Computed values

non-crystalline SiO2 with 4.1 surface OH groups per square nanometer, SiH2I2 adsorbed, 1.45 nm² cell by HSE06-D3(BJ)//r2SCAN+rVV10 (remark: not checked against measurements; one patch of a glass that a learned potential made; the slab has a lower form) => molecular adsorption energy (negative if bound) -0.96 eV
ZnGaInO4 in P2/m, #10, gallium on the zinc site neighboring an oxygen self-interstitial, Ga and Zn ordered in rows, charge -1, on the O site with 2 Ga at 1.89 to 1.90 Å and 2 Zn at 1.99 to 2.34 Å, atom: O with 2 Ga at 1.79 to 1.82 Å and 1 Zn at 1.99 Å, part of the defect by r²SCAN => Bader charge of O (ground state) -1.29 e